formula, system, theory, remark, result
amorphous In-Zn mixed oxide with a molar In-to-Zn ratio of 1:2, "non-defective cell, melt-quench realization 7", HSE06 ΔSCF on r2SCAN geometries, such values missed their lab check; a learned potential made the glass, shift in the average binding-energy separation (O 1s minus In 3d) with respect to crystalline In2O3 0.02 eV; shift in the average binding-energy separation (O 1s minus Zn 2p) with respect to crystalline ZnO -0.52 eV
amorphous oxide with a metal composition of In:Ga:Zn = 4:1:1, "non-defective cell, melt-quench realization 6", r2SCAN ΔSCF, such values missed their lab check; a learned potential made the glass, shift in the average binding-energy separation (O 1s minus In 3d) with respect to crystalline In2O3 0.03 eV; avg. O 1s − Ga 2p BE separation shift (sample minus β-Ga2O3 crystal) -0.45 eV; shift in the average binding-energy separation (O 1s minus Zn 2p) with respect to crystalline ZnO -0.49 eV
amorphous In-Ga-Zn oxide (In:Ga:Zn = 3:1:1), "defect-free, quenched sample 6", r2SCAN ΔSCF, such values missed their lab check; a learned potential made the glass, shift in the average binding-energy separation (O 1s minus In 3d) with respect to crystalline In2O3 -0.01 eV; avg. O 1s − Ga 2p BE separation shift (sample minus β-Ga2O3 crystal) -0.42 eV; shift in the average binding-energy separation (O 1s minus Zn 2p) with respect to crystalline ZnO -0.33 eV
amorphous In-Ga-Zn oxide (In:Ga:Zn = 2:1:1), "defect-free, quenched sample 8", r2SCAN ΔSCF, such values missed their lab check; a learned potential made the glass, shift in the average binding-energy separation (O 1s minus In 3d) with respect to crystalline In2O3 0.07 eV; avg. O 1s − Ga 2p BE separation shift (sample minus β-Ga2O3 crystal) -0.45 eV; shift in the average binding-energy separation (O 1s minus Zn 2p) with respect to crystalline ZnO -0.55 eV
amorphous In-Ga mixed oxide with a molar In-to-Ga ratio of 1:5, "non-defective cell, melt-quench realization 3", r2SCAN ΔSCF, such values missed their lab check; a learned potential made the glass, shift in the average binding-energy separation (O 1s minus In 3d) with respect to crystalline In2O3 0.42 eV; avg. O 1s − Ga 2p BE separation shift (sample minus β-Ga2O3 crystal) -0.10 eV
amorphous In2O3 (a-In2O3), "non-defective cell, melt-quench realization 6", r2SCAN ΔSCF, such values missed their lab check; a learned potential made the glass, shift in the average binding-energy separation (O 1s minus In 3d) with respect to crystalline In2O3 -0.10 eV